DFT results

Within r2SCAN+rVV10, a Pt-for-Zn substitution in zinc-blende ZnSe (F4̄3m, cubic) (1 in 16) is found to have a net magnetic moment of the simulation cell (spin only) of 2 Bohr magnetons and a maximum site-projected spin moment of 0.817 Bohr magnetons.
A Ga-for-Cd substitution in cadmium tin zinc telluride CdSnZn₂Te₄ (I4̄, tetragonal) (1 in 4) was studied in GGA-PBEsol (remark: doubtful), where its net magnetic moment of the simulation cell (spin only) equals 0.499 Bohr magnetons and its maximum site-projected spin moment equals 0.110 Bohr magnetons.
Within GGA-PBEsol, a neutral missing Ba atom in Dion–Jacobson layered perovskite Nb₃Ba₂CsO₁₀ (32-atom cell) (remark: doubtful: the moment doesn't fit the electron count, so bands are partly filled on this k-mesh) is found to have a net magnetic moment of the simulation cell (spin only) of 1.746 Bohr magnetons and a maximum site-projected spin moment of 0.212 Bohr magnetons.
Neutral interstitial Br in NbCl₃Br (C2/m, monoclinic) (30-atom cell) was studied in r2SCAN+rVV10, where its net magnetic moment of the simulation cell (spin only) equals 1 Bohr magnetons and its maximum site-projected spin moment equals 0.385 Bohr magnetons.
Within SCAN, a Pb-for-Y substitution in delafossite CuYO₂ (R3̄m, rhombohedral) (1 in 7) is found to have a net magnetic moment of the simulation cell (spin only) of 1 Bohr magnetons and a maximum site-projected spin moment of 0.124 Bohr magnetons.
A neutral S-on-Cl antisite defect in Mn₂SCl₂ (C2/m, monoclinic) (30-atom cell) was studied in rVV10, where its net magnetic moment of the simulation cell (spin only) equals 1 Bohr magnetons and its maximum site-projected spin moment equals 4.317 Bohr magnetons.
Within optPBE-vdW, Re substituting for Sn in Sr2SnO4 (Cmce) (1 in 4) is found to have a net magnetic moment of the simulation cell (spin only) of 3.002 Bohr magnetons and a maximum site-projected spin moment of 2.255 Bohr magnetons.
A neutral missing In atom (site 2 of 3) in indium gallium aluminum nitride In₃GaAl₃N₇ (R3m, rhombohedral) (42-atom cell) was studied in r2SCAN+rVV10, where its net magnetic moment of the simulation cell (spin only) equals 3 Bohr magnetons and its maximum site-projected spin moment equals 0.658 Bohr magnetons.
Neutral interstitial In in rubidium scandium indium bromide Rb₂ScInBr₆ (R3̄, rhombohedral) (30-atom cell) was studied in WC, where its net magnetic moment of the simulation cell (spin only) equals 1.001 Bohr magnetons and its maximum site-projected spin moment equals 0.111 Bohr magnetons.
A Se-for-I substitution (site 1 of 2) in rubidium potassium lead iodide RbKPb₂I₆ (R3, rhombohedral) (1 in 18) was studied in GGA-PBEsol (remark: doubtful: the moment doesn't fit the electron count, so bands are partly filled on this k-mesh), where its net magnetic moment of the simulation cell (spin only) equals 0.778 Bohr magnetons and its maximum site-projected spin moment equals 0.260 Bohr magnetons.
A Te-for-Ga substitution in wurtzite gallium phosphide (1 in 18) was studied in GGA-PBEsol (remark: doubtful), where its net magnetic moment of the simulation cell (spin only) equals 0.241 Bohr magnetons and its maximum site-projected spin moment equals 0.033 Bohr magnetons.
Within GGA-PBEsol, a Ge-for-In substitution (site 3 of 6) in GaIn₆P₃As₄ (R3m, rhombohedral) (5.56% Ge) (remark: doubtful) is found to have a net magnetic moment of the simulation cell (spin only) of 0.360 Bohr magnetons and a maximum site-projected spin moment of 0.048 Bohr magnetons.
Within r²SCAN, a Zn-for-Al substitution (13-fold site) in β-Al₉Mn₃Si (1 in 18) (remark: doubtful: the moment doesn't fit the electron count, so bands are partly filled on this k-mesh) is found to have a net magnetic moment of the simulation cell (spin only) of 10.77 Bohr magnetons and a maximum site-projected spin moment of 2.089 Bohr magnetons.
Within MS-B86bl, In₄Sr₂O₇N (Pma2, orthorhombic) (middle pair) is found to have a net magnetic moment of the simulation cell (spin only) of 2 Bohr magnetons and a maximum site-projected spin moment of 0.540 Bohr magnetons.
Within r2SCAN+rVV10, a Cd-for-Ga substitution (site 2 of 2) in indium gallium telluride InGa₄Te₇ (Pmn2₁, orthorhombic) (1 in 8) is found to have a net magnetic moment of the simulation cell (spin only) of 1 Bohr magnetons and a maximum site-projected spin moment of 0.224 Bohr magnetons.
A neutral missing F atom in RbCl₂F (P4/mmm, tetragonal) (32-atom cell) was studied in GGA-PBEsol, where its net magnetic moment of the simulation cell (spin only) equals 1 Bohr magnetons and its maximum site-projected spin moment equals 0.458 Bohr magnetons.
Within GGA-PBEsol, a neutral missing Zn atom in ordered Mg₀.₅Zn₀.₅Te (Pnma, orthorhombic) (32-atom cell) (remark: doubtful) is found to have a net magnetic moment of the simulation cell (spin only) of 0.426 Bohr magnetons and a maximum site-projected spin moment of 0.178 Bohr magnetons.
Within r2SCAN+D3(BJ), a Bi-for-Sr substitution (6-fold site) in Sr₃SiO₅ (tristrontium silicate) (P4/ncc, tetragonal) (1 in 12) is found to have a net magnetic moment of the simulation cell (spin only) of 1 Bohr magnetons and a maximum site-projected spin moment of 0.210 Bohr magnetons.
A Ti-for-Cr substitution in a sheet of CrI₃ (chromium triiodide) (1 in 8) was studied in r²SCAN, where its net magnetic moment of the simulation cell (spin only) equals 22 Bohr magnetons and its maximum site-projected spin moment equals 3.200 Bohr magnetons.
Within GGA-PBEsol, a Zn-for-Bi substitution in yttrium bismuth oxide YBiO₃ (C2/c, monoclinic) (1 in 8) is found to have a net magnetic moment of the simulation cell (spin only) of 1 Bohr magnetons and a maximum site-projected spin moment of 0.246 Bohr magnetons.
A Hg-for-B substitution in Mg₃BN₃ (magnesium boron nitride) (P4/mmm, tetragonal) (1 in 8) was studied in GGA-PBEsol (remark: doubtful), where its net magnetic moment of the simulation cell (spin only) equals 1 Bohr magnetons and its maximum site-projected spin moment equals 0.115 Bohr magnetons.
Neutral H in an interstitial position in Cu₂Ba₃Rb₂Sb₂S₁₀ (C2/m, monoclinic) (38-atom cell) was studied in HLE16, where its net magnetic moment of the simulation cell (spin only) equals 1.001 Bohr magnetons and its maximum site-projected spin moment equals 0.123 Bohr magnetons.
Rh substituting for Ge in rutile GeO2 (P42/mnm) (1 in 8) was studied in TASK, where its net magnetic moment of the simulation cell (spin only) equals 1 Bohr magnetons.
A Ge-for-Sb substitution in radium magnesium antimonide Ra₂MgSb₂ (Ibam, orthorhombic) (1 in 12) was studied in r²SCAN, where its net magnetic moment of the simulation cell (spin only) equals 1 Bohr magnetons and its maximum site-projected spin moment equals 0.330 Bohr magnetons.
Ba substituting for K in K2NaRhH6 (P-3m1) (1 in 12) was studied in r²SCAN (remark: doubtful), where its net magnetic moment of the simulation cell (spin only) equals 0.333 Bohr magnetons and its maximum site-projected spin moment equals 0.027 Bohr magnetons.
Se substituting for Br (2-fold site) in InCdBr3 (Pnma) (1 in 24) was studied in GGA-PBEsol, where its net magnetic moment of the simulation cell (spin only) equals 1 Bohr magnetons and its maximum site-projected spin moment equals 0.250 Bohr magnetons.
Within r²SCAN, a Bi-for-Ge substitution in SnSrGeO₅ (C2/c, monoclinic) (1 in 4) is found to have a net magnetic moment of the simulation cell (spin only) of 1 Bohr magnetons and a maximum site-projected spin moment of 0.222 Bohr magnetons.
Within SOGGA, Mn₄BeSn₇ intermetallic (Imm2, orthorhombic) (far pair) (remark: doubtful) is found to have a net magnetic moment of the simulation cell (spin only) of 16.9 Bohr magnetons.
the magnesium manganese selenide Mg₂₅Mn₂Se₂₇ (Imm2, orthorhombic) (close pair) was studied in HLE16, where its net magnetic moment of the simulation cell (spin only) equals 10 Bohr magnetons and its maximum site-projected spin moment equals 4.579 Bohr magnetons.
A neutral Ga-on-P antisite defect in Al₄GaP₄As (I4̄, tetragonal) (40-atom cell) was studied in LDA (remark: doubtful: the moment doesn't fit the electron count, so bands are partly filled on this k-mesh), where its net magnetic moment of the simulation cell (spin only) equals 1.761 Bohr magnetons and its maximum site-projected spin moment equals 0.214 Bohr magnetons.
Within GGA-PBEsol, a Ni-for-Fe substitution in rubidium iron sulfide RbFeS₂ (Immm, orthorhombic) (1 in 8) is found to have a net magnetic moment of the simulation cell (spin only) of 2 Bohr magnetons and a maximum site-projected spin moment of 2.460 Bohr magnetons.
Within GGA-PBEsol, a Sn-for-Al substitution (site 4 of 6) in ordered Ga₀.₂₅Al₀.₇₅As (R3m, rhombohedral) (1 in 18) (remark: doubtful) is found to have a net magnetic moment of the simulation cell (spin only) of 0.331 Bohr magnetons and a maximum site-projected spin moment of 0.050 Bohr magnetons.